Calculations on C2H4* dissociation to 2 CH2* on Ir(100) with harmonic transition-state theory on optB88-vdW//rev-vdW-DF2 (remark: the same calculation in rev-vdW-DF2 missed its lab check on barriers) yield a 200 °C forward rate constant, log10(k/s⁻¹) of 1.0, a 300 °C forward rate constant, log10(k/s⁻¹) of 3.1, a 400 °C forward rate constant, log10(k/s⁻¹) of 4.6, a log10 of the reverse rate constant in s⁻¹ at 300 °C, per site at unit coverages of 2.8 and a log10 of the reactive sticking coefficient at 300 °C of -0.2.
With harmonic transition-state theory on RPBE//rev-vdW-DF2, we obtain for the reaction H2* → 2 H* on Al/Ni-terminated NiAl(110) precovered with 4.3 N(CH3)2 per nm² (0.94 nm² cell) (remark: the barrier may be far too high, as the path may not begin at the reactant's lowest pose) a 200 °C forward rate constant, log10(k/s⁻¹) of 4.2, a 300 °C forward rate constant, log10(k/s⁻¹) of 5.2, a 400 °C forward rate constant, log10(k/s⁻¹) of 5.9 and a log10 of the reverse rate constant in s⁻¹ at 300 °C, per site at unit coverages of 3.5.
With harmonic transition-state theory on rev-vdW-DF2, we obtain for Ru(cymene)(chd)(a) → Ru(cyclo[C(CH(CH3)2)CHCHC(CH2)CHCH])(chd)(a) + H(a) on the Ru(0001) facet precovered by CO at 5.7 per nm² (1.59 nm² cell, chd: 1,3-cyclohexadiene, cymene: p-cymene) (remark: this method missed its lab check on clean surfaces' barriers; may be too fast, as any rise to the separated fragments isn't counted) a 200 °C forward rate constant, log10(k/s⁻¹) of 9.7, a 300 °C forward rate constant, log10(k/s⁻¹) of 10.3 and a 400 °C forward rate constant, log10(k/s⁻¹) of 10.8.
Calculations on the reaction CH2C(C)CH* → CH2CC* + CH* on Al-terminated RuAl(100) precovered with 1.9 tmm per nm² (1.07 nm² cell, tmm: trimethylenemethane) with harmonic transition-state theory on optB88-vdW//rev-vdW-DF2 (remark: the same calculation in rev-vdW-DF2 missed its lab check on clean surfaces' barriers; the barrier may be far too high, as the path may not begin at the reactant's lowest pose) yield a 200 °C forward rate constant, log10(k/s⁻¹) of -1.7, a 300 °C forward rate constant, log10(k/s⁻¹) of 0.9 and a log10 of the reverse rate constant in s⁻¹ at 300 °C, per site at unit coverages of 1.2.
Calculations on the reaction Ni(dmap)2* + H* → Ni(dmap)* + Hdmap* on Ni/Si-terminated NiSi(111) precovered with 2.6 H per nm² (1.54 nm² cell, Hdmap: 1-dimethylamino-2-propanol, dmap: 1-dimethylamino-2-propoxide) with harmonic transition-state theory on rev-vdW-DF2 (remark: this method missed its lab check on clean surfaces' barriers; the layer rearranges into a higher form than its reference, and a lower one may exist; the barrier may be far too high, as the path may not begin at the reactant's lowest pose; the barrier may be too low, as DFT didn't follow the whole path; may be too fast, as any rise to the separated fragments isn't counted) yield a log10 of the forward rate constant in s⁻¹ at 200 °C, per site at unit coverages of -12.1, a log10 of the forward rate constant in s⁻¹ at 300 °C, per site at unit coverages of -7.7 and a log10 of the forward rate constant in s⁻¹ at 400 °C, per site at unit coverages of -4.6.
With harmonic transition-state theory on rev-vdW-DF2, we obtain for dissociation of adsorbed Si3H8 into adsorbed SiH3SiH2 and SiH3 on the Si-terminated (112) surface of tetragonal WSi2 carrying 8.0 Cl atoms per nm² (slab area 1.24 × 10⁻¹⁴ cm² per cell) (remark: this method missed its lab check on clean surfaces' barriers; the surface itself rearranges; the layer rearranges into a lower form than its reference; the layer has a lower arrangement that the search missed; counts from the reactant's rearranged layer; the top may be too high, as its layer is in a higher form than the reactant's; may include a further rebuilding of the surface) a 200 °C forward rate constant, log10(k/s⁻¹) of -11.9, a 300 °C forward rate constant, log10(k/s⁻¹) of -8.0 and a 400 °C forward rate constant, log10(k/s⁻¹) of -5.3.
With harmonic transition-state theory on optB88-vdW//rev-vdW-DF2, we obtain for the reaction Al(C2H5)2(acac)* → Al(C2H5)2* + acac* on Al-terminated Ni2Al3(10-11) (acac: acetylacetonate) (remark: the same calculation in rev-vdW-DF2 missed its lab check on barriers; no saddle was found on the path) a 200 °C forward rate constant, log10(k/s⁻¹) of 2.5, a 300 °C forward rate constant, log10(k/s⁻¹) of 4.6, a 400 °C forward rate constant, log10(k/s⁻¹) of 6.1, a log10 of the reverse rate constant in s⁻¹ at 300 °C, per site at unit coverages of 8.5 and a log10 of the reactive sticking coefficient at 300 °C of 0.0.
With harmonic transition-state theory on r2SCAN+rVV10//rev-vdW-DF2, we obtain for the reaction Hf(MeCp)2(CH3)* → Hf(MeCp)2* + CH3* on Hf/N-terminated HfN(100) (remark: the same calculation in rev-vdW-DF2 missed its lab check on barriers) a 200 °C forward rate constant, log10(k/s⁻¹) of 7.9, a 300 °C forward rate constant, log10(k/s⁻¹) of 8.9, a 400 °C forward rate constant, log10(k/s⁻¹) of 9.5 and a log10 of the reverse rate constant in s⁻¹ at 300 °C, per site at unit coverages of 5.4.
Calculations on the reaction AlH3(N(CH3)3)* → AlH3* + N(CH3)3* on Mo(110) precovered with 2.3 acac per nm² (1.75 nm² cell, acac: acetylacetonate) with harmonic transition-state theory on rev-vdW-DF2 (remark: this method missed its lab check on clean surfaces' barriers; it may split as it lands; the layer has a lower arrangement that the search missed; only an estimate, as no saddle converged; may be too fast, as any rise to the separated fragments isn't counted) yield a 200 °C forward rate constant, log10(k/s⁻¹) of 0.7, a 300 °C forward rate constant, log10(k/s⁻¹) of 3.1 and a 400 °C forward rate constant, log10(k/s⁻¹) of 4.8.
With harmonic transition-state theory on RPBE//rev-vdW-DF2, we obtain for the elementary step N(CH3)3* → CH3N(CH2)CH3* + H* on D0₂₃-type ZrAl3(110) with Al termination a 200 °C forward rate constant, log10(k/s⁻¹) of -2.2, a 300 °C forward rate constant, log10(k/s⁻¹) of 0.4, a 400 °C forward rate constant, log10(k/s⁻¹) of 2.3, a log10 of the reverse rate constant in s⁻¹ at 300 °C, per site at unit coverages of -0.6 and a log10 of the reactive sticking coefficient at 300 °C of -13.6.
With harmonic transition-state theory on RPBE//rev-vdW-DF2, we obtain for CH2CCC* dissociation into CHCCC* + H* on ScSi(010) (Sc/Si termination, c < a < b setting) a 200 °C forward rate constant, log10(k/s⁻¹) of 2.4, a 300 °C forward rate constant, log10(k/s⁻¹) of 4.3, a 400 °C forward rate constant, log10(k/s⁻¹) of 5.6 and a log10 of the reverse rate constant in s⁻¹ at 300 °C, per site at unit coverages of 6.0.
With harmonic transition-state theory on RPBE//rev-vdW-DF2, we obtain for the reaction SiHCl3* → SiHCl2* + Cl* on Si-terminated Mo3Si(110) precovered with 3.0 CO per nm² (1.35 nm² cell) (remark: DFT didn't follow the whole path; the reactant is unbound in this method, so this means little) a 200 °C forward rate constant, log10(k/s⁻¹) of 9.3, a 300 °C forward rate constant, log10(k/s⁻¹) of 9.7 and a 400 °C forward rate constant, log10(k/s⁻¹) of 10.1.